Simulation summary

[rev-vdW-DF2 on r²SCAN+rVV10 geometries] densified amorphous SiO2, reaction Si-O + HCl → Si-Cl + H-O of one molecule with one Si-O bond, at one 1.62 Å bond picked as typical, with the attacked Si bonded to 4 O, and the leaving O to 2 Si at an angle of 139° to the bond (remark: barely checked against measurements; the glass is a bond-switching model; probably about 0.2 eV too low, to judge by coupled cluster on molecules; the attacked bond doesn't fully break): transition-state energy (relative to the free gas and the empty glass) = 2.19 eV, activation barrier (from the molecule's lowest state beside the bond) = 1.35 eV